amorphous Al2O3 surface at a coverage of 7.2 F atoms per nm², O atom (bonded to C) of intact adsorbed CO, surface coverage 0.90 nm⁻² / r2SCAN on r2SCAN+rVV10 geometries (remark: one small patch, and a learned potential made the glass; the surface is metastable, as it has a lower form) / Bader charge on O in the ground state: -1.07 e
amorphous 1:4:1 indium-gallium-zinc oxide, Ga atom (bonded to 4 O; 2.93 Å from the defect) at interstitial H (charge -1; as a hydroxyl; nearest metals Ga at 2.4 Å, Ga at 2.5 Å, Ga at 2.9 Å, In at 3.1 Å and Ga at 3.3 Å) / r²SCAN (remark: such values missed their lab check; a learned potential made the glass; metals trap two of the electrons, and in HSE06 such forms are almost never as stable as charge +1; the sign means little, as η is near 1) / nuclear quadrupole coupling constant C_Q of ⁷¹Ga: 19.9 MHz / EFG asymmetry parameter η: 0.98
gaseous Pd(PF3), name: (trifluorophosphine)palladium / ωB97X-D3(BJ) / internuclear separation R(Pd–P): 2.113 Å
gaseous CF3CHFCHF2, name: 1,1,1,2,3,3-hexafluoropropane / ωB97X-D3(BJ) / zero-point vibrational energy (ZPVE): 1.602 eV
N1 Re2 (space group P63/mmc), structure optimized with r2SCAN / HSE06 / ballistic conductance per unit area across the (0001) plane: 0.546 ×10¹⁵ S/m² / ballistic conductance per unit area across the (10-10) plane: 0.676 ×10¹⁵ S/m² / ballistic conductance per unit area across the (11-20) plane: 0.689 ×10¹⁵ S/m² / ballistic conductance per unit area across the (10-11) plane: 0.691 ×10¹⁵ S/m²
first activated complex formed as HF breaks the Si–N bond of Si(NH2)F2–NH2 (a cluster mimicking silicon nitride) in aqueous medium, 3 further explicit waters, etchant at 1 mol/L, associative path; at this point: Si-O forms and H transfer / B3LYP-D4/C-PCM / distance between the central Si and the leaving N: 1.688 Å / magnitude of the unstable-mode frequency: 39 cm-1 / forming Si–O bond distance: 3.094 Å / angle between the forming bond and the leaving-group bond: 70 deg
bare Cu(111), Cl atom (bonded to Hf) of intact adsorbed HfCp2Cl2, coverage 1.14 per nm² / r2SCAN ΔSCF on r2SCAN+rVV10 geometries (remark: its lab check passed, but had no case like this; the hole is probably overscreened in this small cell; a charge-transfer final state, so the main line may lie higher) / Cl 2p3/2 core-level binding energy relative to EF (calibrated against one experimental peak): 199.07 eV
a free-standing (100) film of 6 cation layers cut from cubic (fluorite, Fm-3m) CeO2, with 3 H2O taken up on each face per 29 Å² cell / r2SCAN+rVV10 (remark: not checked against measurements; some molecules are loosely bound and turn easily; sensitive to the arrangement of H; the k-mesh can miss a band edge) / ionisation energy on the higher-vacuum-level side: 7.03 eV / IP (surface with the lower vacuum level): 6.75 eV / EEA on the high-vacuum-level side of the film: 4.81 eV / electron affinity χ at the face with the lower vacuum level: 4.53 eV / calculated VBM–CBM gap (counting any surface states): 2.22 eV
amorphous gallium-zinc oxide (2:1 Ga:Zn), O atom (bonded to 1 Ga and 2 Zn; 3.40 Å from the defect) at an O vacancy holding one H (charge -1; as H on metal; the missing O was bonded to 3 Ga; nearest metals Ga at 1.4 Å, Ga at 1.6 Å, Ga at 2.2 Å, Ga at 3.4 Å and Zn at 3.4 Å) / HSE06 on r2SCAN geometries (remark: such values missed their lab check; a learned potential made the glass; metals trap two of the electrons, and in HSE06 such forms are almost never as stable as charge +1) / nuclear quadrupole coupling constant C_Q of ¹⁷O: -4.04 MHz
L10 TiGa / LAK (remark: not checked against measurements) / ballistic conductance per unit area across the (001) plane: 0.611 ×10¹⁵ S/m² / ballistic conductance per unit area across the (100) plane: 0.751 ×10¹⁵ S/m² / ballistic conductance per unit area across the (110) plane: 0.817 ×10¹⁵ S/m² / ballistic conductance per unit area across the (101) plane: 0.736 ×10¹⁵ S/m² / ballistic conductance per unit area across the (111) plane: 0.806 ×10¹⁵ S/m² / mean ballistic G/A, averaged over all planes: 0.753 ×10¹⁵ S/m²
In2O3 in the amorphous state, O atom (bonded to 4 In; 2.66 Å from the defect) at an O vacancy (charge +2; the missing O was bonded to 4 In; nearest metals In at 2.5 Å, In at 2.6 Å, In at 2.6 Å, In at 2.8 Å and In at 3.3 Å) / LAK on r2SCAN geometries (remark: such values missed their lab check; a learned potential made the glass) / nuclear quadrupole coupling constant C_Q of ¹⁷O: 3.05 MHz
conversion of gas-phase Pt(PF3)4 to solid elemental platinum and 4 equiv of PF3 gas / RPBE//rev-vdW-DF2 (remark: this method missed its lab check, putting depositions too far uphill) / ΔEel for the reaction: 1.50 eV / reaction free energy at 200 °C with each gas at 1 bar: -1.04 eV / reaction free energy at 300 °C with each gas at 1 bar: -1.52 eV / reaction free energy at 400 °C with each gas at 1 bar: -1.98 eV
amorphous 1:3:2 indium-gallium-zinc oxide, O atom (bonded to 1 Ga and 2 Zn; 3.33 Å from the defect) at an O vacancy holding one H (charge -1; as H on metal; the missing O was bonded to 1 In, 1 Ga and 1 Zn; nearest metals Zn at 1.5 Å, Ga at 1.6 Å, In at 2.4 Å, Ga at 3.1 Å and Zn at 3.3 Å) / HSE06 on r2SCAN geometries (remark: such values missed their lab check; a learned potential made the glass; the structure isn't a minimum in HSE06; metals trap two of the electrons, and in HSE06 such forms are almost never as stable as charge +1) / nuclear quadrupole coupling constant C_Q of ¹⁷O: 5.67 MHz
the reaction Ru(cymene)(chd)* + O* → Ru(cyclo[C(CH(CH2)(CH3))CHCHC(CH3)CHCH])(chd)* + OH* on Ru(10-15) precovered with 5.9 O per nm², 1.69 nm² cell, chd: 1,3-cyclohexadiene, cymene: p-cymene / rev-vdW-DF2 (remark: this method missed its lab check on clean surfaces' barriers; the layer rearranges into a higher form than its reference, and a lower one may exist; the search may have missed a lower arrangement of the layer; the clean surface's cell may differ in width) / ETS(covered) − ETS(clean), both relative to the gas phase: 2.93 eV
gas-phase dissociative electron attachment e⁻ + MoCp2(NH2)2 → MoCp(NH2)2 + Cp⁻ / PBE0-D3(BJ)//ωB97X-D3(BJ) (remark: not checked against measurements; a ground state's spin is unsure) / thermochemical reaction threshold ΔE(0 K): 0.52 eV
Rh(CH3)(PF3)2 adsorbed on the Rh (211) facet / RPBE//rev-vdW-DF2 (remark: the same calculation in rev-vdW-DF2 missed its lab check; some starts fell apart, so it may be short-lived) / ΔEf (vs. Rh(s), CH4(g), HF(g), PH3(g), H2(g)): -2.45 eV